{"compound": "SiC", "space_group": "#160", "system": "two-dimensional structure, 2 layers", "method": "HISS", "electron effective mass m* [mₑ]": 0.45}